Computed values

[PBEsol] ZnInGaO4 (R3m, No. 160), vanadium dopant on a gallium site, ordered cell, defect charge +2 (remark: its small supercell probably lowers the symmetry): distance from V to O (the 3 nearest O) = 1.78 Å, stretching force constant between V and O (the 3 nearest O) = 16.1 eV/Å², distance from V to O (the 4th nearest O) = 1.88 Å, stretching force constant between V and O (the 4th nearest O) = 5.2 eV/Å², distance from V to O (the 5th nearest O) = 1.94 Å, stretching force constant between V and O (the 5th nearest O) = 3.0 eV/Å²
[HSE06] rutile SnO2 (P42/mnm), V on Sn's site, charge +1: distance from V to O (the 4 nearest O) = 1.89 Å, distance from V to O (the 5th to 6th nearest O) = 1.94 Å
[r2SCAN] baddeleyite-type HfO2, vanadium dopant on a hafnium site, q = +1: distance from V to O (the nearest O) = 1.77 Å, stretching force constant between V and O (the nearest O) = 14.8 eV/Å², distance from V to O (the 2nd nearest O) = 1.81 Å, stretching force constant between V and O (the 2nd nearest O) = 9.0 eV/Å², distance from V to O (the 3rd nearest O) = 1.98 Å, stretching force constant between V and O (the 3rd nearest O) = 2.4 eV/Å²
[HSE06] alpha-Al2O3, vanadium dopant on an aluminum site, q = -1, spin state 2S = 3: distance from V to O (the 3 nearest O) = 2.02 Å, stretching force constant between V and O (the 3 nearest O) = 9.7 eV/Å², distance from V to O (the 4th to 6th nearest O) = 2.08 Å, stretching force constant between V and O (the 4th to 6th nearest O) = 6.4 eV/Å²